Calculated properties

Q: What does DFT (r2SCAN) give for one impact of a neutral 50 eV Ar atom on α-cristobalite SiO2(101) at 4.9 single silanols nm⁻² after addition of HCl (4.9 nm⁻²) (incident along the normal, aimed at a point 0.1 Å from the highest Si atom, on a line that passes 1.42 Å from Cl 2.3 Å above the top and 0.07 Å from H 0.8 Å above the top, slab at 0 K, at the moment of the greatest force on the projectile) (remark: not checked against measurements; one trajectory, not a mean)?
A: The potential energy relative to the slab at rest and the projectile at infinity is 12.70 eV.

Q: What does hybrid DFT (HSE06) give for a vacancy of Si next to interstitial Li in diamond cubic Si (Fd-3m) (charge +1, spin 1, about C3v symmetry, nucleus: Si with 4 Si at 2.35 to 2.36 Å, 5.78 Å from the atom with the most spin, mean of 6 alike)?
A: The net unpaired spin inside the atomic Voronoi polyhedron is 0.015 electrons, the local s-channel spin population (PAW-sphere projection) is 0.001 electrons, the p-orbital spin population in the atom's PAW sphere is 0.006 electrons and the atomic d spin population ρ_d (PAW sphere) is 0.001 electrons.

Task: estimate the LAK on r²SCAN geometries result for a Ga atom (bonded to 4 O; 3.49 Å from the defect) at an O vacancy (charge 0; the missing O was bonded to 3 In and 1 Zn; nearest metals In at 1.8 Å, Zn at 2.1 Å, In at 2.3 Å, In at 2.3 Å and Ga at 3.3 Å) in amorphous In-Ga-Zn oxide (In:Ga:Zn = 2:1:1) (remark: such values missed their lab check; a learned potential made the glass).
Answer: ⁷¹Ga quadrupole coupling C_Q (eQV_zz/h) 17.8 MHz

Q: What does DFT (r2SCAN) give for a Zn atom (bonded to 4 O; 3.13 Å from the defect) at an O vacancy (charge +2; the missing O was bonded to 1 Ga and 2 Zn; nearest metals Zn at 1.8 Å, Zn at 1.8 Å, Ga at 2.9 Å, Zn at 3.1 Å and Zn at 3.5 Å) in amorphous Ga-Zn oxide (Ga:Zn = 1:5) (remark: not checked against measurements; a learned potential made the glass; without the cell's charged background, about 0.2 eV higher per unit of positive charge; with the core hole its sign may differ)?
A: The Zn 1s binding energy shift in the initial-state approximation, relative to the Zn mean in the pristine film is -0.18 eV and the Zn 1s binding energy shift in the initial-state approximation, relative to the same atom without the defect is -0.34 eV.

Task: estimate the RPBE result for an isolated Co adatom on Mo(110) with 25% Zn in the top layer (remark: not checked against measurements; the added element's arrangement is assumed).
Answer: hopping diffusion barrier E_hop along the lowest-barrier direction 0.818 eV and exchange diffusion barrier with a surface atom 0.762 eV

Task: estimate the binary-encounter-Bethe (BEB) theory on G0W0 levels//ωB97X-D3(BJ) result for gaseous C6HF5 (name: pentafluorobenzene) (remark: this method missed its lab check).
Answer: maximum total ionisation cross section by electron impact 15.7 Å²

Task: estimate the hybrid DFT (HSE06) result for a N–Si defect pair (N_i–Si_Hf) in baddeleyite-type hafnium(IV) oxide (charge +2, spin 1/2, about C1 symmetry, nucleus: O with 1 N at 1.30 Å and 2 Hf at 2.18 to 2.41 Å, 1.3 Å from the atom with the most spin).
Answer: isotropic ¹⁷O HFCC -22.1 MHz, A_dip(¹⁷O) (A∥ = A_iso + 2A_dip) -37.4 MHz, nuclear quadrupole coupling constant of ¹⁷O -12.6 MHz, electric field gradient asymmetry parameter 0.29, net unpaired spin inside the atomic Voronoi polyhedron 0.204 electrons and local s-channel spin population (PAW-sphere projection) 0.004 electrons

Task: estimate the hybrid DFT (HSE06) result for a Si–Hf defect pair (Si_Al–Hf_Al) in α-aluminum(III) oxide (No. 167) (charge +1, spin 1/2, about C3 symmetry, nucleus: O with 1 Si at 1.68 Å and 3 Al at 1.91 to 2.10 Å, 1.68 Å from the atom with the most spin, mean of 3 alike) (remark: this charge is never the stable one).
Answer: ¹⁷O A-tensor eigenvalue of smallest magnitude -23.5 MHz, principal component of A(¹⁷O) with the second-largest magnitude -23.7 MHz, ¹⁷O principal hyperfine coupling constant (largest in magnitude) -36.9 MHz and core correction A_1c to the ¹⁷O Fermi-contact hyperfine coupling 2.68 MHz